Formula & Theory & Result \\
\hline
CsCl-type YAg(100) on top of tetragonal PrOBr(001) & r2SCAN+rVV10 & shortest film–substrate distance 2.88 angstrom; interface dipole -0.02 eV \\
monoclinic Nb$_2$Se(001) on top of sillenite-type Bi$_{12}$SiO$_{20}$(110) & r2SCAN+rVV10 & shortest film–substrate distance 2.08 angstrom; interface dipole 0.68 eV \\
orthorhombic TiSi(210) on top of tetragonal HgI$_2$(001) & r2SCAN+rVV10 & shortest film–substrate distance 2.66 angstrom; interface dipole -0.50 eV \\
face-centered cubic Rh(110) on top of MgAgAs-type HoAuSn(110) & r2SCAN+rVV10 & shortest film–substrate distance 2.62 angstrom; interface dipole 0.46 eV \\
hexagonal close-packed Os(0001) on top of t-HfO$_2$(101) & r2SCAN+rVV10 & shortest film–substrate distance 2.10 angstrom; interface dipole 0.73 eV \\
cubic RuAl(110) on top of monoclinic TiS$_3$(001) & r2SCAN+rVV10 & shortest film–substrate distance 2.25 angstrom; interface dipole -0.08 eV \\
rhombohedral Ni$_3$S$_2$(10$\bar{1}$1) on top of cubic ZnGa$_2$O$_4$(100) & r2SCAN+rVV10 & shortest film–substrate distance 1.92 angstrom; interface dipole -0.41 eV \\
tetragonal Mo$_2$N(001) on top of orthorhombic SrZrO$_3$(010) & r2SCAN+rVV10 & shortest film–substrate distance 2.14 angstrom; interface dipole 0.94 eV \\
C54 RuAl$_2$(111) on top of SiO$_2$(101) (I$\bar{4}$2d) & r2SCAN+rVV10 & shortest film–substrate distance 1.88 angstrom \\
cubic LuMg(111) on top of hexagonal perovskite Ba$_5$Ta$_4$O$_{15}$(0001) & r2SCAN+rVV10 & shortest film–substrate distance 2.09 angstrom; interface dipole 0.79 eV \\
cubic YP(100) on top of orthorhombic Bi$_2$MoO$_6$(110) & r2SCAN+rVV10 & shortest film–substrate distance 2.26 angstrom; interface dipole -0.26 eV \\
tetragonal Ni$_3$P(110) on top of cubic FeSi(110) & r2SCAN+rVV10 & shortest film–substrate distance 2.20 angstrom; interface dipole -0.40 eV \\